First-principles data

Task: estimate the RPBE ΔSCF on r²SCAN+rVV10 geometries result for a surface Cu atom (bonded to 9 Cu, and to C of the adsorbate; 0.1 Å above the adsorbate-free surface's top heavy atom; one of 2 alike) beside intact adsorbed W(CO)6 on pristine copper (111) substrate (adsorption density 1.14 nm⁻²) (remark: its lab check passed, but had no case like this; at best metastable, as a reacted form is lower).
Answer: core-level Cu 2p3/2 binding energy (from the Fermi level, calibrated to one measured line) 933.37 eV and core-level Cu 2p3/2 binding-energy shift (relative to the substrate's own line) 0.56 eV